PtSe2(0001) [P-3m1]/TiSi2(010) [Cmcm] interface | r²SCAN+rVV10 | work of separation: 1.41 J/m² | shortest distance across: 2.50 Å | contact potential: 1.09 eV
KMgH3(110) [Pm-3m]/SnO2(100) [P42/mnm] interface | r²SCAN+rVV10 | work of separation: 1.80 J/m² | shortest distance across: 1.79 Å | interface dipole: -2.03 eV
BaMoO3(100) [Pm-3m]/Ga2AsP(001) [P-4m2] [zincblende (100)] interface, lattice match 4 | r²SCAN+rVV10 (remark: this method failed a lab check: work of separation) | work of separation: 1.62 J/m²
Pnma CaTiO3(010) on F-43m BN(110) | r²SCAN+rVV10 | work of separation: 1.25 J/m² | shortest distance across: 1.46 Å | interface dipole: -1.29 eV